Formula & Space group & Functional & Result \\
\hline
H8Si9C4O15F6 & P1 & r2SCAN & crystal density 1.81 g/cm^3; energy relative to competing phases 25 meV atom⁻¹; atomisation energy per atom 5.57 eV/atom \\
MnTiGe & P-62m & r2SCAN & formation energy from the elements -0.58 eV/atom \\
NaC6 & P6/mmm & r2SCAN & shear elastic modulus 93 GPa; E-modulus 226 GPa \\
ZnSc4HfAs6O24 & Imm2 & r2SCAN & calculated bandgap energy 4.24 eV \\